Computed values

We ran MACE-MPA-0 (machine-learned potential) on Pb3SSeTe (P3m1) and found that its E_f is -0.51 eV per atom.
We ran r²SCAN on Sr4SeTe3 (Cmmm) and found that its E_f is -2.11 eV per atom.
When Hf4Ga2S (C2/m) is calculated with PET-OMat-S (machine-learned potential), the E_f is -0.73 eV per atom.
When Li2WS4 (I-42m) is calculated with r2SCAN+rVV10, the E_f is -1.01 eV per atom.